Calculated properties

According to r²SCAN, an Rh atom inserted into amorphous Ta2N (geometry-optimized from the largest cavities, site average) (remark: not checked against measurements; a learned potential made the glass) has an E_sol (ref. bulk Rh) of -0.76 eV.

According to CCSD(T)//ωB97X-D3(BJ), the reaction La(SH)(g) + e⁻ → La⁻(g) + SH(g) (remark: not checked against measurements; an atom's spin-orbit lowering may be too small) has a thermodynamic threshold (T = 0 K) of 3.34 eV.

At the DD-PBE0 on HSE06 geometries level, the B-H pair (B_{Si}–H_{i}) in sinoite (Si2N2O) (charge -1, spin 1/2, about C1 symmetry, nucleus: Si with 1 O at 1.64 Å and 3 N at 1.71 to 1.74 Å, 2.82 Å from the atom with the most spin) (remark: this charge is never the stable one) shows a site spin magnetisation (Voronoi-cell integration) of -0.001 electrons.

According to r2SCAN-D4/SMD//B3LYP-D4 with no outer waters, the aqueous equilibrium [Fe(H2O)6]³⁺ + C2H3N ⇌ [Fe(C2H3N)(H2O)5]³⁺ + H2O (ligand, in any protonation state: acetonitrile) (remark: the same calculation in ωB97M-V/SMD missed its lab check; the method's mean absolute error on like measurements is 8.8 log units) has a common logarithm of the equilibrium binding constant at 25 °C of -1.1.

According to RPBE//rev-vdW-DF2, the reaction Mo(N(CH3)2)4* → Mo(N(CH3)2)3* + N(CH3)2* on Mo(110) precovered with 11.4 O per nm² (cell cross-section 1.75 nm^2) (remark: includes a transfer of charge that depends on the cell, and is probably overstated; an adsorbed state may be short-lived; it may split as it lands; the layer has a lower arrangement that the search missed; the saddle has no imaginary mode on a rigid slab; the layer rearranges into a higher form than its reference, and a lower one may exist; getting through the layer probably has a higher barrier) has an ETS − EIS, with the adsorbed reactant as initial state of 2.55 eV.

According to r2SCAN+rVV10, a shorted thin-film capacitor of wurtzite-structured Al0.67Sc0.33N(0001) with Hf-terminated HfN(111) as top and bottom electrodes (single-domain ordered alloy film of 8 cation planes, less abundant cation in zigzag chains, atomically sharp contacts to rock-salt HfN strained to the film, first plane at the interface P points away from) (remark: not checked against measurements) has a polar cation–anion offset (out of plane, cation plane no. 1) of 0.50 Å, a polar cation–anion offset (out of plane, cation plane no. 2) of 0.49 Å, a polar cation–anion offset (out of plane, cation plane no. 3) of 0.49 Å, a polar cation–anion offset (out of plane, cation plane no. 4) of 0.49 Å, a polar cation–anion offset (out of plane, cation plane no. 5) of 0.49 Å and a polar cation–anion offset (out of plane, cation plane no. 6) of 0.49 Å.

According to r2SCAN+rVV10, initially clean, siloxane-terminated α-quartz SiO2(0001) with 7.0 O/nm² replaced by Cl (2 Cl per O) (1.44 nm^2 surface supercell) (remark: a rebuilt layer, which a real surface needn't reach) has a change in vacuum level on surface modification, aligned to the potential in the slab interior of 0.20 eV.

At the B2GP-PLYP-D3(BJ)//ωB97X-D3(BJ) level, dissociative electron attachment to gas-phase TiF2 yielding TiF⁻ + F (remark: not checked against measurements) shows a thermodynamic threshold (T = 0 K) of 5.54 eV.

At the DFT-LDA level, tetragonal (P42/nmc) HfO2 with Lu on 6.25% of the cation sites and Ta on 6.25% of the cation sites (stress-free, one quasi-random Hf28Lu2Ta2O64 cell) (remark: not checked against measurements) shows a direction-averaged optical permittivity of 5.24.

According to HSE06 + Boltzmann transport with a constant relaxation time, AuCu3-type YTl3 (Pm-3m) (r2SCAN structure) (remark: the same calculation in r2SCAN missed its lab check on Hall coefficients for a constant mean free path; the mean Hall coefficient's sign depends on the scattering that is assumed) has a normal Hall coefficient at 295 K (low field, negative for n-type conduction) of -2.67 ×10⁻¹⁰ m³/C.

According to harmonic transition-state theory on rev-vdW-DF2, HCl_ads → Cl_ads + H_ads on Mo5Si3(110), Si-terminated (remark: this method missed its lab check on barriers) has a lg(k_fwd/s⁻¹) at 200 °C of 11.5, a lg(k_fwd/s⁻¹) at 300 °C of 11.6, a lg(k_fwd/s⁻¹) at 400 °C of 11.6, a log10 kb (s⁻¹ per site, unit coverages) at 300 °C of -3.3 and a log10 of the reaction probability per gas-surface collision at 300 °C of -0.6.

At the B3LYP-D4/C-PCM level, rupture of the silicon–oxygen bond of the low-k organosilicate model compound Si(OSiH3)2(CH3)-OSiH3 by the HF2⁻ anion in an aqueous medium (microsolvated by 3 extra waters, 1 mol/L etchant, associative route) (remark: this method missed its lab check) shows a free-energy increase ΔG at 25 °C between the two states identified by ωB97M-V as setting the barrier of 76.0 kJ mol⁻¹.